1. W4Ta3ReSn4 in Amm2: PET-OMat-S (machine-learned potential) lowest zone-centre optic mode frequency (negative when imaginary) 47.31 cm^-1
2. monoclinic Y$_{3}$Al$_{3}$Ta$_{2}$O$_{14}$ in C2: MACE-MPA-0 (machine-learned potential) lowest zone-centre optic mode frequency (negative when imaginary) 66.41 cm^-1
3. triclinic CH$_{7}$Ga$_{3}$O in P$\bar{1}$, P = 1.5 GPa: rVV10 lowest zone-centre optic mode frequency (negative when imaginary) 28.71 cm^-1
4. TlHF2 in R-3m: N12 lowest zone-centre optic mode frequency (negative when imaginary) -28.45 cm^-1, ⟨ε$_{∞}$⟩ 2.270, n$_{avg}$ (long-wavelength limit, mean over directions) 1.507, refractive index difference n$_{e}$ − n$_{o}$ -0.020
5. Cs4InCuAs2 in C2/m, No. 12: PET-OMAD-S (machine-learned potential) lowest zone-centre optic mode frequency (negative when imaginary) -71.94 cm^-1
6. trigonal Mo$_{2}$Ru$_{7}$Co in P3m1: PET-OMat-S (machine-learned potential) lowest zone-centre optic mode frequency (negative when imaginary) 44.56 cm^-1
7. cubic Ti$_{6}$IrPt in Pm$\bar{3}$: SevenNet-l3i5 (machine-learned potential) lowest zone-centre optic mode frequency (negative when imaginary) 90.19 cm^-1
8. orthorhombic PtCo$_{3}$Pd in Imm2: EAM (force field) lowest zone-centre optic mode frequency (negative when imaginary) 72.00 cm^-1
9. RbMgLiTe2 in I-4m2: PET-MAD-S 1.6 (machine-learned potential) lowest zone-centre optic mode frequency (negative when imaginary) 50.56 cm^-1
10. cubic CrAg$_{3}$Te$_{4}$ in P$\bar{4}$3m: MACE-MPA-0 (machine-learned potential) lowest zone-centre optic mode frequency (negative when imaginary) 26.76 cm^-1
11. rhombohedral MgScAlHfO$_{6}$ in R3: PBEsol lowest zone-centre optic mode frequency (negative when imaginary) 186.8 cm^-1, ⟨ε$_{∞}$⟩ 4.086, n$_{avg}$ (long-wavelength limit, mean over directions) 2.021, refractive index difference n$_{e}$ − n$_{o}$ -0.019
12. triclinic C$_{14}$H$_{14}$N$_{4}$O$_{6}$ in P$\bar{1}$, +3% [100] uniaxial strain: r²SCAN+D3(BJ) lowest zone-centre optic mode frequency (negative when imaginary) 45.38 cm^-1
13. rhombohedral Mn$_{2}$CrGeS$_{6}$ in R3: MACE-MPA-0 (machine-learned potential) lowest zone-centre optic mode frequency (negative when imaginary) 86.27 cm^-1
14. orthorhombic CaB$_{2}$S$_{4}$ in Cccm: PBEsol lowest zone-centre optic mode frequency (negative when imaginary) 89.63 cm^-1, ⟨ε$_{∞}$⟩ 5.576, n$_{avg}$ (long-wavelength limit, mean over directions) 2.361
15. Mn3Co3Ni4 in P3m1: MACE-MPA-0 (machine-learned potential) lowest zone-centre optic mode frequency (negative when imaginary) 43.50 cm^-1
16. monoclinic Ag$_{8}$Sn$_{3}$ in C2/m: r²SCAN lowest zone-centre optic mode frequency (negative when imaginary) 41.57 cm^-1